{"formula": "LaYGeSe", "sg": "R3m, rhombohedral", "case": "neutral Se monovacancy, 28-site supercell, all Δμ = 0 relative to the elemental phases", "xc": "r²SCAN", "E_form [eV]": 4.98}
{"formula": "HfTi4C2N3", "sg": "C2/m, monoclinic", "case": "(001) slab, 14.5 Å thick film", "xc": "r²SCAN", "DOS near EF (about ±0.2 eV) [states/eV per atom]": 0.308}
{"formula": "KGaPo2", "sg": "I4/mcm", "case": "(101) surface, 11.0 Å film", "xc": "HISS", "electron affinity [eV]": 3.34}
{"formula": "ordered BeSnP1.5As0.5", "sg": "C2, monoclinic", "xc": "LAK", "theoretical maximum bandgap in the neighbourhood of the Fermi energy [eV]": 1.402, "theoretical gap between the highest occupied and lowest unoccupied levels [eV]": 1.402}
{"formula": "Au-Sn compound Au5Sn", "sg": "R32, rhombohedral", "xc": "optB86b-vdW", "DOS near EF (about ±0.4 eV) [states/eV per atom]": 0.269}
{"formula": "rubidium chromium fluoride Rb2CrF5", "sg": "P4/mmm, tetragonal", "case": "neutral F self-interstitial, supercell of 32 atoms", "xc": "DD-r²SCANH", "theoretical maximum bandgap in the neighbourhood of the Fermi energy [eV]": 6.609, "theoretical gap between the highest occupied and lowest unoccupied levels [eV]": 3.554, "total magnetic moment per cell [μ_B]": 1, "max. atomic spin moment ms [μ_B]": 2.572}
{"formula": "ScSbS2", "sg": "C2/c, monoclinic", "xc": "vdW-DF-C09", "ΔHf [eV per atom]": -1.39}
{"formula": "Mo6PtNi", "sg": "P4/mmm", "case": "Re substituting for Mo (next to 8 Mo and 4 Ni), 1 in 24", "xc": "PBEsol", "ΔE_sub [eV]": -0.38}
{"formula": "MoSi2-type Ti2Pd", "sg": "I4/mmm, tetragonal", "xc": "r²SCAN", "DOS near EF (about ±0.4 eV) [states/eV per atom]": 0.688}
{"formula": "Ag2ZnAsSe2S2", "sg": "C2, monoclinic", "xc": "PET-MAD-S 1.6 (machine-learned potential)", "shear sound speed (polycrystalline) [km s⁻¹]": 1.325, "ΘD (elastic) [K]": 155.5}
{"formula": "Mo4Te5S3", "sg": "Cm", "xc": "r²SCAN+rVV10", "mean atomic volume [Å³/atom]": 23.5}
{"formula": "CaZn2Al2", "sg": "I4/mmm", "case": "(100) surface, 6.1 Å film", "xc": "r²SCAN", "surface energy γ [J/m^2]": 1.18}
{"formula": "Sr-Au-Ag compound SrAu2Ag2", "sg": "I4/mmm, tetragonal", "case": "Pb incorporated on the Ag sublattice, on 1 of 10 sublattice sites", "xc": "HISS", "DOS near EF (about ±0.4 eV) [states/eV per atom]": 0.311}
{"formula": "Sn4S2OSe3Te2", "sg": "Pm, monoclinic", "xc": "r²SCAN+rVV10", "remark": "doubtful: the cell and its end members may not have kept one structure", "enthalpy of mixing ΔH_mix from the Pm end members Sn4S3Se3Te2 and Sn4O3Se3Te2 [meV/atom]": 24.68}
{"formula": "BaIrPdIn2", "sg": "P4/nmm", "case": "neutral Ir interstitial, 30-atom cell, from the pure elements", "xc": "rev-vdW-DF2", "remark": "doubtful: it includes the strain energy of another functional's geometry", "E_form [eV]": 1.47}
{"formula": "beryllium zinc sulfide BeZnS2", "sg": "Cm, monoclinic", "xc": "r²SCAN", "ΔHf [eV per atom]": -1.10}
{"formula": "Mg-Sc-Ag compound Mg4Sc3Ag", "sg": "P4/mmm, tetragonal", "xc": "PBEsol", "ΔHf [eV per atom]": -0.08}
{"formula": "Fe-Pt-Ga compound FePt2Ga", "sg": "I4/mmm, tetragonal", "case": "(100) slab, 3.9 Å thick film", "xc": "r²SCAN", "remark": "doubtful", "spin polarization around the Fermi energy [%]": -39.83}
{"formula": "ordered Cd0.2Zn0.8Se0.8Te0.2", "sg": "Imm2, orthorhombic", "xc": "r²SCAN", "ΔHf [eV per atom]": -0.75}
{"formula": "LaYbSe2S", "sg": "Cmc21, orthorhombic", "xc": "SOGGA", "polycrystalline longitudinal elastic wave velocity vl [km s⁻¹]": 4.011, "shear sound speed (polycrystalline) [km s⁻¹]": 2.041, "ΘD (elastic) [K]": 234.2}
{"formula": "ordered In0.4Ga0.6Sb", "sg": "I-4m2, tetragonal", "case": "(100) slab, 4.4 Å thick film", "xc": "PBEsol+D3", "theoretical VBM–CBM gap [eV]": 0.86, "experiment": "bulk In0.4Ga0.6Sb (alloy, F-43m): band gap = 0.4 eV (polycrystal, 300 K, electrical and optical)"}
{"formula": "strontium copper selenide SrCu2Se2", "sg": "P-3m1, trigonal", "xc": "HSE06", "ΔHf [eV per atom]": -1.05}
{"formula": "strontium ruthenium oxide SrRu2O6", "sg": "P-31m, trigonal", "case": "Cl incorporated on the O sublattice, on 1 of 18 sublattice sites", "xc": "r²SCAN+D3(BJ)", "remark": "doubtful: the cells may differ in a second way, such as a distortion that only some of them made, so their differences needn't come from the stated change", "ΔE_sub [eV]": -0.85}
{"formula": "PtNi3GeSi3", "sg": "R3", "case": "neutral Si vacancy, 32-atom cell", "xc": "PBEsol", "DOS near EF (about ±0.4 eV) [states/eV per atom]": 0.381}